{"formula": "intermetallic Ca3Rh2Ga9", "sg": "Immm", "xc": "r²SCAN", "Vzz at the Rh nucleus [×10²¹ V/m²]": -3.16, "asymmetry parameter of the electric field gradient at Rh": 0.56}
{"formula": "intermetallic Ni2RhZn2", "sg": "C2/m", "xc": "r²SCAN", "Vzz at the Ni nucleus [×10²¹ V/m²]": -2.13, "asymmetry parameter of the electric field gradient at Ni": 0.97, "magnitude of CQ(Ni) [MHz]": 8.33, "highest NQR transition frequency for Ni [MHz]": 4.77, "Vzz at the Rh nucleus [×10²¹ V/m²]": -2.58, "asymmetry parameter of the electric field gradient at Rh": 0.30}
{"formula": "KLi2CeSb2 (potassium lithium cerium antimonide)", "sg": "P-3m1", "xc": "r²SCAN+rVV10", "Vzz at the K nucleus [×10²¹ V/m²]": -1.22, "asymmetry parameter of the electric field gradient at K": 0.00, "magnitude of CQ(K) [MHz]": 1.78, "highest NQR transition frequency for K [MHz]": 0.890, "Vzz at the Li nucleus [×10²¹ V/m²]": 0.24, "asymmetry parameter of the electric field gradient at Li": 0.00}
{"formula": "CaCu2F11 (calcium copper fluoride)", "sg": "I4/mcm", "xc": "r²SCAN", "Vzz at the Ca nucleus [×10²¹ V/m²]": 0.91, "asymmetry parameter of the electric field gradient at Ca": 0.00, "magnitude of CQ(Ca) [MHz]": 0.897, "highest NQR transition frequency for Ca [MHz]": 0.192, "Vzz at the Cu nucleus [×10²¹ V/m²]": -11.1, "asymmetry parameter of the electric field gradient at Cu": 0.00}
{"formula": "Ag3Co(NH3)2(CN)6", "sg": "C2/c", "xc": "r²SCAN+rVV10", "Vzz at the Co nucleus [×10²¹ V/m²]": -0.93, "asymmetry parameter of the electric field gradient at Co": 0.17, "magnitude of CQ(Co) [MHz]": 9.40, "highest NQR transition frequency for Co [MHz]": 2.01}
{"formula": "intermetallic BaZnIn4", "sg": "Cmcm", "xc": "r²SCAN", "Vzz at the Ba nucleus [×10²¹ V/m²]": -2.50, "asymmetry parameter of the electric field gradient at Ba": 0.37, "magnitude of CQ(Ba) [MHz]": 14.3, "highest NQR transition frequency for Ba [MHz]": 7.30, "Vzz at the Zn nucleus [×10²¹ V/m²]": 0.18, "asymmetry parameter of the electric field gradient at Zn": 0.23}
{"formula": "intermetallic Hf2Pd3", "sg": "C2/m", "xc": "r²SCAN", "Vzz at the Hf nucleus [×10²¹ V/m²]": 7.86, "asymmetry parameter of the electric field gradient at Hf": 0.49, "magnitude of CQ(Hf) [MHz]": 640, "highest NQR transition frequency for Hf [MHz]": 134}
{"formula": "C2GaNb4S", "sg": "P-6m2", "xc": "r²SCAN", "Vzz at the S nucleus [×10²¹ V/m²]": 3.81, "asymmetry parameter of the electric field gradient at S": 0.00, "magnitude of CQ(S) [MHz]": 6.39, "highest NQR transition frequency for S [MHz]": 3.20}
{"formula": "Y2Co2Si2C", "sg": "C2/m", "xc": "r²SCAN", "Vzz at the Y nucleus [×10²¹ V/m²]": -2.03, "asymmetry parameter of the electric field gradient at Y": 0.53, "Vzz at the Co nucleus [×10²¹ V/m²]": 3.71, "asymmetry parameter of the electric field gradient at Co": 0.55, "magnitude of CQ(Co) [MHz]": 37.7, "highest NQR transition frequency for Co [MHz]": 7.82}
{"formula": "AsBiTe2Y4", "sg": "P2/m", "xc": "r²SCAN+rVV10", "Vzz at the Bi nucleus [×10²¹ V/m²]": 2.92, "asymmetry parameter of the electric field gradient at Bi": 0.06, "magnitude of CQ(Bi) [MHz]": 29.7, "highest NQR transition frequency for Bi [MHz]": 4.96, "Vzz at the As nucleus [×10²¹ V/m²]": -1.04, "asymmetry parameter of the electric field gradient at As": 0.83}
{"formula": "AtO8S2Tl", "sg": "C2/m", "xc": "r²SCAN", "Vzz at the At nucleus [×10²¹ V/m²]": -490, "asymmetry parameter of the electric field gradient at At": 0.07}
{"formula": "MnGeOTe", "sg": "P21/m", "xc": "r²SCAN", "Vzz at the Te nucleus [×10²¹ V/m²]": 5.17, "asymmetry parameter of the electric field gradient at Te": 0.00}
{"formula": "CaCuSb2 (calcium copper antimonide)", "sg": "P4/nmm", "xc": "r²SCAN", "Vzz at the Ca nucleus [×10²¹ V/m²]": 0.16, "asymmetry parameter of the electric field gradient at Ca": 0.00, "magnitude of CQ(Ca) [MHz]": 0.159, "highest NQR transition frequency for Ca [MHz]": 0.034, "Vzz at the Cu nucleus [×10²¹ V/m²]": 0.23, "asymmetry parameter of the electric field gradient at Cu": 0.00}
{"formula": "intermetallic Sr2Mg3In2", "sg": "C2/m", "xc": "r²SCAN", "Vzz at the Sr nucleus [×10²¹ V/m²]": 2.84, "asymmetry parameter of the electric field gradient at Sr": 0.82, "magnitude of CQ(Sr) [MHz]": 21.0, "highest NQR transition frequency for Sr [MHz]": 3.30, "Vzz at the In nucleus [×10²¹ V/m²]": 8.63, "asymmetry parameter of the electric field gradient at In": 0.20}
{"formula": "LaRh3B2 (lanthanum rhodium boride)", "sg": "P6/mmm", "xc": "r²SCAN", "Vzz at the B nucleus [×10²¹ V/m²]": -0.26, "asymmetry parameter of the electric field gradient at B": 0.00, "magnitude of CQ(B) [MHz]": 0.250, "highest NQR transition frequency for B [MHz]": 0.125}
{"formula": "Sr3Ti2O6 (strontium titanium oxide)", "sg": "Immm", "xc": "r²SCAN+U", "Vzz at the Ti nucleus [×10²¹ V/m²]": -3.76, "asymmetry parameter of the electric field gradient at Ti": 0.77, "magnitude of CQ(Ti) [MHz]": 22.5, "highest NQR transition frequency for Ti [MHz]": 4.51}
{"formula": "Ca5P3 (calcium phosphide)", "sg": "P6_3/mcm", "xc": "r²SCAN", "Vzz at the P nucleus [×10²¹ V/m²]": 1.78, "asymmetry parameter of the electric field gradient at P": 0.93}
{"formula": "Ce2LaPb3Pd2Rh", "sg": "Amm2", "xc": "r²SCAN", "Vzz at the La nucleus [×10²¹ V/m²]": 4.02, "asymmetry parameter of the electric field gradient at La": 0.19, "magnitude of CQ(La) [MHz]": 20.0, "highest NQR transition frequency for La [MHz]": 4.27, "Vzz at the Rh nucleus [×10²¹ V/m²]": 4.11, "asymmetry parameter of the electric field gradient at Rh": 0.30}
{"formula": "Ti5MoC6", "sg": "C2/m", "xc": "r²SCAN", "Vzz at the Mo nucleus [×10²¹ V/m²]": 0.52, "asymmetry parameter of the electric field gradient at Mo": 0.22, "magnitude of CQ(Mo) [MHz]": 0.274, "highest NQR transition frequency for Mo [MHz]": 0.082}
{"formula": "CeKSSe", "sg": "R3m", "xc": "r²SCAN+rVV10", "Vzz at the S nucleus [×10²¹ V/m²]": 0.45, "asymmetry parameter of the electric field gradient at S": 0.00, "magnitude of CQ(S) [MHz]": 0.760, "highest NQR transition frequency for S [MHz]": 0.380}
{"formula": "KBa2Nb3O10", "sg": "P4/mmm", "xc": "r²SCAN", "Vzz at the K nucleus [×10²¹ V/m²]": 0.78, "asymmetry parameter of the electric field gradient at K": 0.00, "magnitude of CQ(K) [MHz]": 1.14, "highest NQR transition frequency for K [MHz]": 0.570, "Vzz at the Ba nucleus [×10²¹ V/m²]": 2.86, "asymmetry parameter of the electric field gradient at Ba": 0.00}
{"formula": "U2RhC2", "sg": "I4/mmm", "xc": "r²SCAN", "Vzz at the Rh nucleus [×10²¹ V/m²]": -19.1, "asymmetry parameter of the electric field gradient at Rh": 0.00, "Vzz at the C nucleus [×10²¹ V/m²]": 0.35, "asymmetry parameter of the electric field gradient at C": 0.00}
{"formula": "Na3PaSn2Te6 (sodium protactinium tin telluride)", "sg": "C2/m", "xc": "r²SCAN+rVV10", "Vzz at the Pa nucleus [×10²¹ V/m²]": 8.42, "asymmetry parameter of the electric field gradient at Pa": 0.05, "Vzz at the Sn nucleus [×10²¹ V/m²]": -1.46, "asymmetry parameter of the electric field gradient at Sn": 0.16}
{"formula": "Sc5ZrSb6 (scandium zirconium antimonide)", "sg": "C2/m", "xc": "r²SCAN+rVV10", "Vzz at the Zr nucleus [×10²¹ V/m²]": 0.21, "asymmetry parameter of the electric field gradient at Zr": 0.53, "magnitude of CQ(Zr) [MHz]": 0.895, "highest NQR transition frequency for Zr [MHz]": 0.256}
{"formula": "SeSi", "sg": "Imma", "xc": "r²SCAN+rVV10", "Vzz at the Si nucleus [×10²¹ V/m²]": -3.19, "asymmetry parameter of the electric field gradient at Si": 0.96, "Vzz at the Se nucleus [×10²¹ V/m²]": -38.9, "asymmetry parameter of the electric field gradient at Se": 0.34}
{"formula": "O12P4V", "sg": "C2/c", "xc": "r²SCAN+U", "Vzz at the V nucleus [×10²¹ V/m²]": -7.21, "asymmetry parameter of the electric field gradient at V": 0.08, "magnitude of CQ(V) [MHz]": 9.06, "highest NQR transition frequency for V [MHz]": 1.94}
{"formula": "Sr8MgAg2", "sg": "C2/m", "xc": "r²SCAN", "Vzz at the Mg nucleus [×10²¹ V/m²]": -0.91, "asymmetry parameter of the electric field gradient at Mg": 0.36, "magnitude of CQ(Mg) [MHz]": 4.37, "highest NQR transition frequency for Mg [MHz]": 1.28, "Vzz at the Ag nucleus [×10²¹ V/m²]": -0.74, "asymmetry parameter of the electric field gradient at Ag": 0.92}
{"formula": "intermetallic LaMg4Cu", "sg": "Pmma", "xc": "r²SCAN", "Vzz at the La nucleus [×10²¹ V/m²]": 4.71, "asymmetry parameter of the electric field gradient at La": 0.88, "magnitude of CQ(La) [MHz]": 23.5, "highest NQR transition frequency for La [MHz]": 4.61, "Vzz at the Cu nucleus [×10²¹ V/m²]": 1.68, "asymmetry parameter of the electric field gradient at Cu": 0.22}
{"formula": "elpasolite CeCs2F6K", "xc": "r²SCAN+U", "Vzz at the Cs nucleus [×10²¹ V/m²]": 0.00, "Vzz at the K nucleus [×10²¹ V/m²]": 0.00, "Vzz at the Ce nucleus [×10²¹ V/m²]": 0.00, "Vzz at the F nucleus [×10²¹ V/m²]": -0.96, "asymmetry parameter of the electric field gradient at F": 0.00}
{"formula": "Ni2CoV3(PO4)6", "sg": "P1", "xc": "r²SCAN+U", "Vzz at the Co nucleus [×10²¹ V/m²]": 10.2, "asymmetry parameter of the electric field gradient at Co": 0.22, "magnitude of CQ(Co) [MHz]": 104, "highest NQR transition frequency for Co [MHz]": 22.1}
{"formula": "K3LiNp2S6", "sg": "C2/m", "xc": "r²SCAN+rVV10", "Vzz at the Li nucleus [×10²¹ V/m²]": 0.031, "asymmetry parameter of the electric field gradient at Li": 0.34, "magnitude of CQ(Li) [MHz]": 0.030, "highest NQR transition frequency for Li [MHz]": 0.015}
{"formula": "intermetallic V5Mo4Cr2", "sg": "P-1", "xc": "r²SCAN", "Vzz at the Cr nucleus [×10²¹ V/m²]": 0.68, "asymmetry parameter of the electric field gradient at Cr": 0.27, "magnitude of CQ(Cr) [MHz]": 2.48, "highest NQR transition frequency for Cr [MHz]": 1.25}